Computed values

Within r2SCAN, Na3Hg2 (#136) (cell and coordinates from the r²SCAN meta-GGA) is found to have a resistivity–mean free path product for transport along a, constant-λ approximation of 35.1 ×10⁻¹⁶ Ω m², a ρλ along the c axis at constant λ of 17.4 ×10⁻¹⁶ Ω m² and a ρλ (constant λ, from direction-averaged σ) of 26.2 ×10⁻¹⁶ Ω m².